First-principles data

Calculations on SiGe4C (P3m1) (+1.5% axial strain in the [1-100] direction) with DFT (r2SCAN) yield a D(E) averaged from about 0.2 eV below to about 0.2 eV above EF of 0.072 states/eV per atom, an energy relative to the unstrained structure of 1.767 meV/atom and a σ (uniaxial, tension positive) of 2.030 GPa. Calculations on Ca3AlN3 (P4/mmm) (uniaxial strain ∥ [001]: +2%, transverse dimensions constant) with DFT (LDA) yield a D(E) averaged from about 0.2 eV below to about 0.2 eV above EF of 0.256 states/eV per atom. Calculations on TaRuNiCu (Pmmm) with DFT-PBEsol yield a D(E) averaged from about 0.2 eV below to about 0.2 eV above EF of 0.242 states/eV per atom, a modulus of rigidity (Hill average) of 110.8 GPa, a Young's modulus E in the Hill approximation of 289.0 GPa, an isotropically averaged Drude plasma energy of 2.881 eV, a directionally averaged resistivity–mean free path product of 32.19 10⁻¹⁶ Ω m² and a Poisson's ratio (Voigt–Reuss–Hill average) of 0.304. With optB88-vdW, we obtain for Au2SnSb (R-3m) (-0.75% biaxial strain in the (11-20) plane) a D(E) averaged from about 0.2 eV below to about 0.2 eV above EF of 0.498 states/eV per atom, a ⟨vF⟩ of 9.579 10⁵ m/s, an energy relative to the unstrained structure of 0.599 meV/atom and an average in-plane stress (tensile positive) of -0.613 GPa.